DFT results

Ge2SbTe4 (P-1), Se substituting for Te (5-fold site), 1 in 20 by PBEsol -> density of states within about 0.4 eV of the Fermi level 0.358 states/eV per atom
hexagonal ScNi2Sb(11-20) (No. 194), 10.5 Å thick by PBEsol+DMFT -> calculated band gap 0.00 eV
CsNaPbF6 (P312), neutral F interstitial, 27-atom cell, from the pure elements by r²SCAN -> formation energy 0.34 eV
monoclinic TiPtSe3Te (No. 8) by r2SCAN+D3(BJ) -> volume 22.9 Å³ per atom
BaZnTiSe4, thin film exposing the (100) face, slab thickness of about 12 Å, indexed in the ordered cell, Se atoms nearest the surface replaced with Te by PBEsol -> electron affinity 4.26 eV
CaNbPd6 (P4/mmm), La substituting for Ca, 1 in 4 by r²SCAN (remark: doubtful) -> substitution energy -0.89 eV
orthorhombic Y9Zn2Ga (No. 65) by r²SCAN -> formation energy -0.23 eV per atom
trigonal BaBi2O6(11-20) (No. 162), 11.2 Å thick by N12-SX -> ionization energy 8.08 eV